Computed values

formula  symmetry  case  functional  remark  result  observed
ordered YGaAl0.5In0.5N3  P1, triclinic  +1.6% biaxial strain in the (001) plane  r²SCAN  -  effective mass of electrons 0.35 m_e  -
Y3Ni2Si3  Cmcm  -  PBE  -  ΔHf -0.8 eV per atom  -
Ga4Te2SeS  P3m1  -  PBE+D3(BJ)  -  ΔHf -0.4 eV per atom  -
lanthanum silver oxysulfide (LaAgOS)  P3m1, trigonal  +1.2% uniaxial strain along [1-100]  PBEsol  -  energy relative to the unstrained structure 0.312 meV/atom; uniaxial normal stress (compression negative) 0.455 GPa  -
NaSr2SiI  P4mm, tetragonal  -  PBEsol+D3(BJ)  -  lowest q = 0 optical phonon frequency ν_opt (minus sign if imaginary) 37.82 cm-1  -
coesite (silicon dioxide)  -  -  HSE06  -  calculated bandgap 7.6 eV  SiO2 (amorphous, fused silica): band gap 9.0 eV (298 K)
strontium aluminum tantalum sulfide (Sr2AlTaS6)  C2/m, monoclinic  -  PBEsol  doubtful  reciprocal of the direction-averaged inverse hole effective mass 0.874 m_e  -
hexagonal zinc telluride  P63mc, hexagonal  at 6 GPa  PBEsol  -  lattice constant a 4.142 angstrom; lattice parameter c 6.842 angstrom; crystallographic density Dx 6.305 g cm⁻³; mean distance to the closest neighbouring atom 2.546 angstrom; distance from zinc to the closest atom in its first coordination shell 2.546 angstrom; longest Zn–neighbour distance in the first coordination sphere 2.548 angstrom  ZnTe (wurtzite, P63mc) at ambient pressure: a = 4.31, c = 7.09 Å (298 K); ZnTe (zincblende, F-43m) at ambient pressure: density 5.636 g/cm³